{"formula": "anatase TiO2 with 1 W for Ti and 2 N for O in 16 formula units", "case": "lowest arrangement found, stress-free, space group Pm, the ideal anatase cell's axes a ≤ b", "xc": "PBEsol on r²SCAN+rVV10 geometries", "remark": "this method missed its lab check", "clamped-ion permittivity ε_∞,a": 6.97, "ε_∞ (E ∥ b)": 7.25, "cc component of the high-frequency dielectric tensor ε_∞": 6.47}